Compound & System & Functional & Remark & Segregation energy from a substitutional site in bulk CuAl2 (negative if bound) [eV] \\
\hline
θ-CuAl$_{2}$ with Mn substituted on Cu sites at the (101)[010] symmetric tilt grain boundary & solute swapped for a Cu atom 2.0 Å from the plane of the boundary, one per 0.92 nm² of boundary area & r2SCAN meta-GGA & not checked against measurements; a lower structure of the clean boundary exists & -0.03 \\